DFT results

rhombohedral SrMgNBr in R-3m; PBEsol; direction-averaged hole mass m$_h$ (harmonic mean) 0.829 m0; Voigt–Reuss–Hill shear modulus 32.52 GPa; Hill-averaged Young's modulus 82.92 GPa; c$_{11}$ 114.9 GPa; c$_{12}$ 43.07 GPa
orthorhombic Lu$_2$Sc$_2$S$_4$BrCl$_3$ in Fmm2; optB86b-vdW (remark: doubtful); direction-averaged hole mass m$_h$ (harmonic mean) 0.643 m0